Simulation summary

| compound | space group | system | theory | remark | IP [eV] | experiment |
|---|---|---|---|---|---|---|
| LiMgCl2Br | P21/m | (010) facet, 5.6 Å film | GGA-PBEsol | - | 7.1 | - |
| MgHgS2 | Cm | (010) facet, 9.4 Å film | HSE | doubtful: the cell's symmetry or starting geometry may have kept it from a lower structure | 6.3 | - |
| CdHg2Te3 | I-4m2 | (100) surface, 9.2 Å film | HLE17 | - | 6.4 | - |
| tetragonal BiOBr | P4/nmm | sheet, 1 layer | mTASK | - | 7.7 | BiOBr (P4/nmm): ionisation energy = 5.94 eV (as-prepared powder, UPS) |
| 2H-tin disulfide | - | 2D sheet, 1 layer | r²SCAN+rVV10 | - | 7.1 | SnS2 (P-3m1): ionisation energy = 6.44 eV (single crystal, 300 K, slight surface contamination, possible band bending, XPS) |
| MoTe2 | P-6m2 | sheet, 2 layers | LDA | - | 5.1 | MoTe2 (P63/mmc): ionisation energy = 4.9 eV ((0001) face, photoemission) |
| BaMgGe | P213 | (110) facet, 15.3 Å film | r²SCAN+D3(BJ)-ATM | - | 2.5 | - |
| vanadium(III) oxychloride | Pmmn | 2D sheet, 1 layer | LDA+U | - | 6.9 | - |
| BaPb2F5I | P4/nmm | (100) facet, 12.0 Å film | HSE | - | 7.0 | - |
| CdHgZn3Te5 | Cm | (010) facet, 6.6 Å film | PBEsol+D3(BJ) | - | 5.2 | - |
| Ga4NP2As | P3m1 | (11-20) facet, 3.7 Å film | r²SCAN+D3(BJ)+SOC | - | 5.8 | - |
| ScIn2N3 | Immm | (010) facet, 7.0 Å film | LDA | - | 4.5 | - |
| Cs2PtH4 | P42/mnm | (100) facet, 12.2 Å film | HSE12s | - | 4.9 | - |
| K2NaNbSe4 | - | thin (100)-oriented layer, about 12 Å thick (on the ordered crystal's own axes), with Te for the outermost Se | HISS+SOC | - | 6.2 | - |
| beta-antimony trioxide | - | (001) facet, 8.1 Å film | GGA-PBEsol | - | 5.7 | - |
| silicon | P21/m | (010) facet, 3.8 Å film, hydrogen-capped | LDA | - | 5.7 | - |
| tin diselenide | R-3m | 2D sheet, 1 layer | HSE06+D3 | - | 6.6 | - |
| barite-type potassium tetrafluoroborate | - | (100) facet, 13.0 Å film | MGGAC | - | 8.8 | - |
| CaAuSb | P63mc | (10-10) facet, 16.1 Å film | SG4 | - | 3.8 | - |
| Cs4KH5 | R-3m | (11-20) facet, 4.3 Å film | GGA-PBEsol | - | 3.2 | - |
| Sc2CrF8 | C2/m | (110) facet, 10.2 Å film | r²SCAN | - | 5.6 | - |
| BaGaSnSb3 | P21/m | (010) facet, 9.0 Å film | GGA-PBEsol | - | 4.0 | - |
| Ba4CaTe5 | R-3m | (11-20) facet, 9.6 Å film | HISS | - | 4.8 | - |
| MgZn4S4Se | Imm2 | (100) surface, 3.9 Å film | BEEF-vdW | - | 6.2 | - |
| Pb3CdSSe3 | Cm | (010) facet, 4.2 Å film | r²SCAN | - | 5.1 | - |
| uranyl metaborate | C2 | 2D sheet, 3 layers | HSE06+D3(BJ) | - | 9.3 | - |
| BaTiV2O8 | C2/m | (110) facet, 4.7 Å film | GGA-PBEsol | - | 7.6 | - |
| CsSnFBr2 | P21/m | (010) facet, 10.9 Å film | HISS+SOC | - | 5.7 | - |
| InAl2NAs2 | P3m1 | (11-20) facet, 5.8 Å film | HSE | - | 5.6 | - |
| LuCrO4 | I41/amd | (110) facet, 4.9 Å film | r²SCAN | - | 5.6 | - |
| Cs2TeCl4Br2 | I4/mmm | (100) facet, 7.5 Å film | HSE | - | 6.8 | - |
| α-Sn | Fd-3m | (311) surface, 7.9 Å film, hydrogen-capped | LDA | - | 4.9 | - |